Task: estimate the r2SCAN+rVV10 with HSE06 band edges result for P31c Si3N4(10-10) on R-3m SnSb2Te4(0001).
Answer: valence-band edge of the film above that of the substrate -2.01 eV and conduction-band edge of the film above that of the substrate 3.91 eV

Task: estimate the r2SCAN+rVV10 with HSE06 band edges result for orthorhombic Si$_2$N$_2$O(110) deposited on rhombohedral LaAlO$_3$(0001).
Answer: valence-band edge of the film above that of the substrate 2.05 eV and conduction-band edge of the film above that of the substrate 3.46 eV

Q: What does r2SCAN+rVV10 with HSE06 band edges give for tetragonal Si$_3$Ge(112) [diamond structure (110)] deposited on pyrochlore La$_2$Zr$_2$O$_7$(110)?
A: The valence-band edge of the film above that of the substrate is 3.43 eV and the conduction-band edge of the film above that of the substrate is -1.29 eV.

Q: What does r2SCAN+rVV10 with HSE06 band edges give for rhombohedral Al$_2$O$_3$(0001) deposited on monoclinic Te$_2$O$_5$(10$\bar{1}$)?
A: The valence-band edge of the film above that of the substrate is 0.253 eV and the conduction-band edge of the film above that of the substrate is 5.11 eV.

Q: What does r2SCAN+rVV10 with HSE06 band edges give for orthorhombic Al$_2$TiO$_5$(010) deposited on trigonal ZrS$_2$(0001)?
A: The valence-band edge of the film above that of the substrate is -2.43 eV and the conduction-band edge of the film above that of the substrate is 0.622 eV.

Task: estimate the r2SCAN+rVV10 with HSE06 band edges result for orthorhombic Ge$_2$ON$_2$(010) deposited on paraelectric BaAl$_2$O$_4$(0001).
Answer: valence-band edge of the film above that of the substrate 0.614 eV and conduction-band edge of the film above that of the substrate -0.562 eV

Q: What does r2SCAN+rVV10 with HSE06 band edges give for cubic BaO(100) deposited on zinc-blende BeTe(100), coincidence cell 2?
A: The valence-band edge of the film above that of the substrate is -2.18 eV and the conduction-band edge of the film above that of the substrate is -1.34 eV.

Task: estimate the r2SCAN+rVV10 with HSE06 band edges result for cubic Xe(110) deposited on zircon-type HfSiO$_4$(100).
Answer: valence-band edge of the film above that of the substrate 0.456 eV and conduction-band edge of the film above that of the substrate 0.135 eV

Q: What does r2SCAN+rVV10 with HSE06 band edges give for tetragonal Pb$_2$ZrTiO$_6$(110) [perovskite (100)] deposited on rhombohedral NaHoS$_2$(10$\bar{1}$4) (remark: 4f levels left out)?
A: The valence-band edge of the film above that of the substrate is -1.14 eV.

Q: What does r2SCAN+rVV10 with HSE06 band edges give for tetragonal Ba$_2$PbO$_4$(110) deposited on trigonal GeO$_2$(10$\bar{1}$0)?
A: The valence-band edge of the film above that of the substrate is 1.74 eV and the conduction-band edge of the film above that of the substrate is -1.28 eV.

Q: What does r2SCAN+rVV10 with HSE06 band edges give for monoclinic SrSiO$_3$(11$\bar{1}$) deposited on rock-salt TbN(100) (remark: 4f levels left out)?
A: The valence-band edge of the film above that of the substrate is -4.11 eV and the conduction-band edge of the film above that of the substrate is 1.62 eV.

Task: estimate the r2SCAN+rVV10 with HSE06 band edges result for hexagonal GaN(11$\bar{2}$0) deposited on cubic CaO(100).
Answer: valence-band edge of the film above that of the substrate 0.667 eV and conduction-band edge of the film above that of the substrate -1.44 eV
In the lab, the interface of GaN with CaO shows a valence band offset of 1 eV (GaN's edge is the higher, film, XPS) and a conduction band offset of 2.5 eV (CaO's edge is the higher, film, XPS).

Q: What does r2SCAN+rVV10 with HSE06 band edges give for Pbam Bi2Al4O9(010) on F-43m BP(110)?
A: The valence-band edge of the film above that of the substrate is -1.61 eV and the conduction-band edge of the film above that of the substrate is 0.296 eV.

Task: estimate the r2SCAN+rVV10 with HSE06 band edges result for F-43m ZnSe(110) on Pbam PbZrO3(100), fit 3.
Answer: valence-band edge of the film above that of the substrate 0.0564 eV and conduction-band edge of the film above that of the substrate -1.14 eV

Q: What does r2SCAN+rVV10 with HSE06 band edges give for Pm-3m Ca3PN(110) on I-42d CuInSe2(110)?
A: The valence-band edge of the film above that of the substrate is 0.394 eV and the conduction-band edge of the film above that of the substrate is 1.27 eV.

Q: What does r2SCAN+rVV10 with HSE06 band edges give for rhombohedral BaNiF$_6$(10$\bar{1}$0) deposited on tetragonal PtS(101)?
A: The valence-band edge of the film above that of the substrate is -3.25 eV and the conduction-band edge of the film above that of the substrate is -0.833 eV.

Task: estimate the r2SCAN+rVV10 with HSE06 band edges result for antifluorite Mg$_2$Si(111) deposited on cubic GaAs(111)B, coincidence cell 2.
Answer: valence-band edge of the film above that of the substrate -0.612 eV and conduction-band edge of the film above that of the substrate -1.38 eV

Task: estimate the r2SCAN+rVV10 with HSE06 band edges result for cubic CsBr(100) deposited on cubic MgSe(100).
Answer: valence-band edge of the film above that of the substrate -2.38 eV and conduction-band edge of the film above that of the substrate 0.653 eV

Task: estimate the r2SCAN+rVV10 with HSE06 band edges result for Pnma InSbS3(001) on F-43m AlP(100).
Answer: valence-band edge of the film above that of the substrate -0.0516 eV and conduction-band edge of the film above that of the substrate -0.165 eV

Q: What does r2SCAN+rVV10 with HSE06 band edges give for rhombohedral Ga$_7$Te$_{10}$(01$\bar{1}$2) deposited on tetragonal BaTiO$_3$(110)?
A: The valence-band edge of the film above that of the substrate is 2.23 eV and the conduction-band edge of the film above that of the substrate is 0.434 eV.

Q: What does r2SCAN+rVV10 with HSE06 band edges give for orthorhombic ScAlN$_2$(010) [wurtzite (10-10)] deposited on orthorhombic KNbO$_3$(010), coincidence cell 2?
A: The valence-band edge of the film above that of the substrate is 1.81 eV and the conduction-band edge of the film above that of the substrate is 2.72 eV.

Task: estimate the r2SCAN+rVV10 with HSE06 band edges result for tetragonal ZnGeP$_2$(110) deposited on cubic CeO$_2$(110).
Answer: valence-band edge of the film above that of the substrate 2.60 eV and conduction-band edge of the film above that of the substrate 0.988 eV

Task: estimate the r2SCAN+rVV10 with HSE06 band edges result for trigonal La$_2$O$_3$(0001) deposited on rhombohedral Ba$_3$Nb$_2$O$_8$(0001).
Answer: valence-band edge of the film above that of the substrate 0.909 eV and conduction-band edge of the film above that of the substrate -0.00695 eV

Task: estimate the r2SCAN+rVV10 with HSE06 band edges result for I4/mmm Na2HgO2(110) on Fm-3m PbF2(110).
Answer: valence-band edge of the film above that of the substrate 0.966 eV and conduction-band edge of the film above that of the substrate -1.67 eV

Q: What does r2SCAN+rVV10 with HSE06 band edges give for cubic CuI(110) deposited on tetragonal ZrO$_2$(100)?
A: The valence-band edge of the film above that of the substrate is 2.51 eV and the conduction-band edge of the film above that of the substrate is -0.627 eV.

Task: estimate the r2SCAN+rVV10 with HSE06 band edges result for tetragonal ZnF$_2$(100) deposited on tetragonal CdZnTe$_2$(112) [zincblende (110)].
Answer: valence-band edge of the film above that of the substrate -4.14 eV and conduction-band edge of the film above that of the substrate 0.480 eV

Task: estimate the r2SCAN+rVV10 with HSE06 band edges result for monoclinic Cu$_2$SnS$_3$(010) deposited on perovskite GdGaO$_3$(100) (remark: 4f levels left out).
Answer: valence-band edge of the film above that of the substrate 3.42 eV and conduction-band edge of the film above that of the substrate -1.80 eV

Task: estimate the r2SCAN+rVV10 with HSE06 band edges result for cubic GaP(110) deposited on monoclinic MgV$_2$O$_6$(001).
Answer: valence-band edge of the film above that of the substrate 2.38 eV and conduction-band edge of the film above that of the substrate 0.611 eV

Task: estimate the r2SCAN+rVV10 with HSE06 band edges result for trigonal CaCd$_2$Sb$_2$(0001) deposited on tetragonal Sr$_3$Ti$_2$O$_7$(001).
Answer: valence-band edge of the film above that of the substrate 2.95 eV and conduction-band edge of the film above that of the substrate 0.0789 eV

Q: What does r2SCAN+rVV10 with HSE06 band edges give for Fm-3m BaS(100) on P21/c TaON(100), fit 2?
A: The valence-band edge of the film above that of the substrate is 1.19 eV and the conduction-band edge of the film above that of the substrate is 1.18 eV.

Q: What does r2SCAN+rVV10 with HSE06 band edges give for tetragonal TlSe(211) deposited on monoclinic Ga$_2$O$_3$(100)?
A: The valence-band edge of the film above that of the substrate is 3.13 eV and the conduction-band edge of the film above that of the substrate is -0.513 eV.

Q: What does r2SCAN+rVV10 with HSE06 band edges give for orthorhombic BaTiO$_3$(100) deposited on orthorhombic Ba$_5$Sb$_4$(100)?
A: The valence-band edge of the film above that of the substrate is -3.74 eV and the conduction-band edge of the film above that of the substrate is -0.935 eV.